Calculated properties

* Y4LuP5 (I4/m), (001) plane strained biaxially by +1%: PET-OMat-S (machine-learned potential) strain energy per atom 2.923 meV atom⁻¹, average in-plane stress (tensile positive) 2.028 GPa
* Sn$_3$ZnS$_4$ (R$\bar{3}$m): PBEsol volume per atom 21.6 Å³/atom
* HfNiAl (P$\bar{6}$2m), -3.6% uniaxial strain along [1-100]: r2SCAN unit-cell parameter a 6.619 angstrom, unit-cell parameter c 3.588 angstrom, density ρ 9.578 g/cm3, mean nearest-neighbor separation 2.537 angstrom, minimum first-shell distance around Hf 2.678 angstrom, longest Hf bond length in the first coordination shell 3.001 angstrom
* C$_4$H$_{20}$B$_4$Cl$_2$N$_2$O$_6$ (P$\bar{1}$), +0.8% uniaxial strain along [010]: HSE06+D3 longest H bond length in the first coordination shell 1.088 angstrom
* InAl$_3$STe$_5$ (Cm): LDA hole eff. mass (directional harmonic avg.) 0.444 m₀
* Ag12In3Bi (Im-3m), -1.2% uniaxial strain along [001]: r2SCAN volume per atom 18.9 Å³/atom
* RbCrSe2O8 (P-3): PBEsol+DMFT maximum PM-phase persistent d-shell moment 2.922 μ_B, largest equal-time local magnetic moment of any d shell 3.064 μ_B
* HfCuIr$_2$Co$_2$Al$_2$ (P$\bar{4}$m2): MACE-MPA-0 (machine-learned potential) Hill-averaged shear modulus G$_H$ 77.04 GPa, Hill Young's modulus E$_H$ 204.9 GPa, elastic tensor component C$_{11}$ 320.6 GPa, elastic tensor component C$_{12}$ 101.2 GPa, elastic tensor component C$_{13}$ 177.7 GPa, elastic tensor component C$_{33}$ 252.7 GPa
* Ba$_3$Mg$_3$In$_2$Ga (P$\bar{6}$2m): PET-OMAD-S (machine-learned potential) elastic tensor component C$_{44}$ 21.26 GPa, Poisson's ratio (Voigt–Reuss–Hill average) 0.333, longitudinal wave speed c$_L$ in a polycrystal 2.915 km/s, transverse elastic wave velocity in the polycrystal 1.459 km/s, θ$_D$ from the mean sound velocity 154.4 K
* alpha-PbO2-type MgH$_2$: PBEsol conduction-band effective mass 0.52 m₀
* BiSb$_3$P$_4$Se$_4$ (P1): rVV10 computed E$_g$ 0.49 eV
* IrRu$_4$Ag (P3m1): HSE06 computed E$_g$ 0.00 eV
* SrCaCu4O6 (Pmm2): r2SCAN unit-cell parameter a 3.968 angstrom, unit cell dimension b 11.09 angstrom, unit-cell parameter c 3.476 angstrom, density ρ 5.190 g/cm3, mean nearest-neighbor separation 1.978 angstrom
* Cs2PoI6 (Fm-3m), +4.5% biaxial strain in the (110) plane: WC computed E$_g$ 1.50 eV
* Pb$_2$Hg$_2$ZnTe$_5$ (I$\bar{4}$m2): PBEsol formation energy -0.13 eV per atom
* In3Ga2As2Sb3 (C2): PET-MAD-S 1.6 (machine-learned potential) (remark: without LO-TO splitting) highest optical phonon frequency at Γ 233 cm-1
* Co$_2$Cu$_4$Al (C2/m), -1% biaxial strain in the (001) plane: PBEsol+DMFT maximum PM-phase persistent d-shell moment 0.443 μ_B, largest equal-time local magnetic moment of any d shell 1.463 μ_B, quasiparticle mass renormalisation 1.612
* GdRuGe$_2$ (P2$_1$/m): MS-B86bl (remark: doubtful: it includes the strain energy of another functional's geometry) formation energy -0.67 eV per atom
* Ag$_3$HfF$_7$ (Cm), +1.2% uniaxial strain along [100]: PBEsol (remark: doubtful) hole eff. mass (directional harmonic avg.) 6.034 m₀
* Hf$_2$PtS$_6$ (R$\bar{3}$), on the lattice of Hf2PtSe6: r2SCAN+D3(BJ) elastic tensor component C$_{33}$ 4.99 GPa, elastic tensor component C$_{44}$ 4.24 GPa, Poisson's ratio (Voigt–Reuss–Hill average) 0.156
* Cd$_4$Mg$_3$S$_2$Se$_5$ (R3m), -1.2% biaxial strain in the (11-20) plane: PBEsol volume per atom 20.4 Å³/atom
* UCo$_5$Si$_3$ (P4/mmm), +2.25% biaxial strain in the (001) plane, other dimensions held: MACE-MPA-0 (machine-learned potential) strain energy per atom 13.57 meV atom⁻¹, average in-plane stress (tensile positive) 7.185 GPa
* CSe$_2$ (R$\bar{3}$c), at 1 GPa: HSE06+D3 computed minimum direct energy gap 3.002 eV
* Co2Hf3Ge4 (C2/m): PET-OMat-S (machine-learned potential) K$_0$ 142 GPa